{"compound": "Na2Li2SrP2", "space_group": "R-3m, rhombohedral", "system": "(11-20)-oriented surface, film thickness 11.1 Å", "method": "SCAN+rVV10", "ionisation energy [eV]": 3.71}
{"compound": "VPt2SSe5", "system": "atomically thin sheet", "method": "HISS", "remark": "doubtful", "ionisation energy [eV]": 6.21}
{"compound": "BaSrNCl", "space_group": "R3m, rhombohedral", "system": "(11-20)-oriented surface, film thickness 11.8 Å", "method": "optB88-vdW", "ionisation energy [eV]": 2.75}
{"compound": "ordered Cd0.2Hg0.6Zn0.2Te", "space_group": "R3m, rhombohedral", "system": "(11-20)-oriented surface, film thickness 9.1 Å", "method": "HSE06", "ionisation energy [eV]": 5.49}
{"compound": "KAuSe", "space_group": "Cmcm", "system": "(100) surface, 9.7 Å film", "method": "LDA", "ionisation energy [eV]": 4.55}
{"compound": "ordered CdS0.6Se0.2Te0.2", "space_group": "Imm2, orthorhombic", "system": "(010)-oriented surface, film thickness 8.5 Å", "method": "HSE06", "ionisation energy [eV]": 5.77}
{"compound": "SnPtS2Se2", "space_group": "Cm, monoclinic", "system": "atomically thin sheet, 4 layers thick", "method": "HSE06+D3", "remark": "doubtful", "ionisation energy [eV]": 4.96}
{"compound": "Pb3SnSe4", "space_group": "C2/m, monoclinic", "system": "(010)-oriented surface, film thickness 4.3 Å", "method": "LDA", "ionisation energy [eV]": 4.90}
{"compound": "ScOCl", "space_group": "Pmmn, orthorhombic", "system": "atomically thin sheet, 3 layers thick", "method": "r2SCAN+D3(BJ)", "ionisation energy [eV]": 8.69}
{"compound": "HgGa4As4S", "space_group": "R3m, rhombohedral", "system": "(11-20)-oriented surface, film thickness 8.0 Å", "method": "HSE06", "ionisation energy [eV]": 5.65}
{"compound": "In3Al2P4Sb", "space_group": "R3m", "system": "(11-20) surface, 4.1 Å film", "method": "HSE06", "ionisation energy [eV]": 5.91}
{"compound": "Rb2GeClBr3", "space_group": "Immm, orthorhombic", "system": "(100)-oriented surface, film thickness 12.9 Å", "method": "PBEsol", "ionisation energy [eV]": 4.62}
{"compound": "Sr2SbBr", "space_group": "R-3m, rhombohedral", "system": "(11-20)-oriented surface, film thickness 9.5 Å", "method": "BEEF-vdW", "ionisation energy [eV]": 3.95}
{"compound": "scheelite ErVO4", "system": "(001)-oriented surface, film thickness 8.3 Å", "method": "PBEsol", "remark": "doubtful: the run may have ended in a false, metastable or unconverged electronic or spin state", "ionisation energy [eV]": 6.78}
{"compound": "KFeMo2O8", "space_group": "P-3m1", "system": "(10-10) surface, 14.8 Å film", "method": "HSE12", "ionisation energy [eV]": 6.76}
{"compound": "TlCuSe", "space_group": "P4/nmm, tetragonal", "system": "atomically thin sheet, 2 layers thick", "method": "r2SCAN+rVV10", "ionisation energy [eV]": 3.16}